DFT results

SmCd2, (10-10)-oriented film, about 9 Å thick, with Li for the outermost Cd / PBEsol / net spin moment 2.1 μB/atom
FeCoPd4Ni10 (C2/m, #12) / MVS / net spin moment 0.8 μB/atom
Cs4IrS4 (C2/m, #12) / HSE06 (remark: not the ground state) / net spin moment 0.3 μB/atom
SmNi2Ge2 (I4/mmm, #139) / r²SCAN / net spin moment 1.2 μB/atom